1. CaPtPb2O6 (Cmmm), +1.5% uniaxial strain along [100]: r2SCAN meta-GGA longest Pt bond length in the first coordination shell 1.995 Å, ⟨ε⊥⟩ -0.472 %
2. orthorhombic PtCaGe (Imm2, #44): r2SCAN meta-GGA longest Pt bond length in the first coordination shell 2.563 Å
3. orthorhombic Ni4PtMn (Cmmm, #65): r2SCAN meta-GGA longest Pt bond length in the first coordination shell 2.612 Å
4. orthorhombic Pt2Nb5Ta3 (Amm2, #38): r2SCAN meta-GGA longest Pt bond length in the first coordination shell 3.055 Å